DFT results

TiVO4 (P-421m) was studied in DFT (PBEsol), where its volume equals 10.0 Å³ per atom.
Within AM05, zirconium replacing tungsten in WMo2 (P-3m1) (sublattice concentration 1/9) (remark: doubtful: it includes the strain energy of another functional's geometry) is found to have a substitution energy of -0.10 eV.
A (11-20)-oriented surface of HfSe (P-6m2) (5.2 Å thick) was studied in DFT (r2SCAN), where its theoretical band gap equals 0.00 eV.
Within DFT (r2SCAN), B substituting for Si in ε-FeSi (P213) (1 in 16) (remark: doubtful: the cells may be in different spin or electronic states, so their differences needn't come from the stated change) is found to have a lattice constant a of 4.420 Å, a mean distance from the doped site to its 13 nearest neighbours of 2.490 Å and a change in volume per atom of 1.047 %.
Within MACE-MPA-0 (machine-learned potential), TaNb3Cr8 (P3m1) is found to have a transverse speed of sound in a polycrystal of 2.792 km/s and an elastic Debye temperature of 387.3 K.
Within DFT (PBE), FeW3 (Fm-3m) is found to have a density of states within about 0.2 eV of the Fermi level of 0.540 states/eV per atom, a mean Fermi velocity of 3.130 10⁵ m/s, a spin polarisation near the Fermi level of 16.59 % and a largest spin moment on one atom of 2.001 μB.
Within LDA (VWN), HfTa3Si4 (Pmm2) is found to have a density of states within about 0.4 eV of the Fermi level of 0.490 states/eV per atom.
A neutral cadmium-on-aluminum antisite defect in ZnCdGaAl3O8 (R3m) (28-site supercell, all Δμ = 0 relative to the elemental phases) was studied in DFT (r2SCAN) (remark: doubtful: it includes the strain energy of another functional's geometry), where its formation energy equals 7.67 eV.